Calculations on a tetragonal KNbO$_{3}$(001) thin film (space group P4mm) with silver (001) top and bottom electrodes shorted together (17 cation planes thick, ending in KO, fcc Ag strained to fit the film, abrupt single-domain model, at the interface that the polarization points away from) with r²SCAN+rVV10 (remark: not checked against measurements) yield an areal density of contacts between oxygen in the film and silver in the electrode of 6.3 per nm², a length of the shortest contact between oxygen in the film and silver in the electrode of 2.12 Å, a mean contact distance d(O_film–Ag_electrode) of 2.12 Å, an areal density of contacts between potassium in the film and silver in the electrode of 31.7 per nm², a length of the shortest contact between potassium in the film and silver in the electrode of 2.88 Å and a mean contact distance d(K_film–Ag_electrode) of 3.52 Å.